First-principles data

crystal & symmetry & system & method & E$_{m}$ (Ag_i, lowest-barrier path, MLIP) [eV] \\
\hline
tetragonal Li$_{3}$Cd$_{28}$VSe$_{32}$ & No. 111 & ion: Ag, by: interstitial, directions: 1 & a learned potential (on structures that it relaxed and DFT didn't) & 0.39 \\